First-principles data

| compound | space group | method | bulk modulus K [GPa] | measured |
|---|---|---|---|---|
| L12 TaIr3 | Pm-3m | r2SCAN | 352 | - |
| ordered Ge₀.₅Si₀.₅S₂ | #82 | PBE | 22 | - |
| PtRhCu₂ | #160 | SevenNet-l3i5 (machine-learned potential) | 195 | - |
| WS₂ | #194 | PBE+D3(BJ) | 66 | bulk modulus 61 GPa |